{"formula": "GaN", "sg": "P63mc", "case": "ordered alloy with Be on 1 of 8 Ga sites, wurtzite structure, neutral Ga7BeN8 cell of symmetry P3m1, in tension along [0001], other stresses relaxed", "xc": "r2SCAN", "remark": "on a k-mesh that may miss the band edges", "calculated band gap at 0% tensile strain (highest occupied to lowest unoccupied level, zero if the solute adds carriers) [eV]": 0.00, "calculated band gap at 1% tensile strain (highest occupied to lowest unoccupied level, zero if the solute adds carriers) [eV]": 0.00, "calculated band gap at 2.5% tensile strain (highest occupied to lowest unoccupied level, zero if the solute adds carriers) [eV]": 0.00, "calculated band gap at 5% tensile strain (highest occupied to lowest unoccupied level, zero if the solute adds carriers) [eV]": 0.00, "calculated band gap at 7.5% tensile strain (highest occupied to lowest unoccupied level, zero if the solute adds carriers) [eV]": 0.00, "calculated band gap at 8.8% tensile strain (highest occupied to lowest unoccupied level, zero if the solute adds carriers) [eV]": 0.00}